| Crystal | Case | Theory | Remark | Result |
|---|---|---|---|---|
| α-cristobalite SiO2(101) with a single-silanol density of 4.9 nm⁻² | gain peak (mostly the O-H stretch of OH bonded to Si) in the infrared difference spectrum (after less before, reacting groups only, field normal to the surface, 20 cm-1 line width) of the step Al-O-H* + HfCl4 → Al-O-HfCl3* + HCl (earlier: AlMe3 monomer binds at O-H and loses Me as CH4, then H2O replaces the grafted group's Me with OH, releasing CH4 (twice)), supercell cross-section 1.6 nm² | r2SCAN+rVV10 | not checked against measurements; the product may have lower forms | IR intensity gained per cell (single-line equivalent at equal height) 10 km/mol |
| Mg diffusion along the coincidence interface of Rh(111) with Si-terminated 3C-SiC(111) | coincidence-site match of 4:3 surface cells, θ = 30°, SiC strain 0.7%, 0.7% | DFT (PBEsol) | the same calculation in r2SCAN missed its lab check; an idealized interface | E_seg relative to the most stable bulk Rh site (negative = bound) -0.30 eV |
| a-InGaZnO4 (cooling rate 3 K/ps) | O atom (bonded to 2 Ga and 1 Zn at 1.85 to 1.96 Å), pristine, quenched model 6 | LAK on r2SCAN geometries | such values missed their lab check; a learned potential made the glass | ¹⁷O C_Q 4.52 MHz |
| rock-salt-structured MgO with Mg-site Zn substitution (4 in 16 f.u.) | one quasi-random cell, stress-free, space group Fmm2, pseudocubic axes a ≤ b ≤ c, single domain at 0 K and fixed strain | r2SCAN+rVV10 with PBEsol's Born charges and ε∞ | this method missed its lab check; r2SCAN+rVV10 misses the rise in permittivity seen in real (Be,Mg)O films | average static permittivity ⟨ε_s⟩ 11.6; static dielectric constant ε_0 in the a direction 11.6; ε_b(0) 11.6; zero-frequency relative permittivity for E ∥ c 11.6 |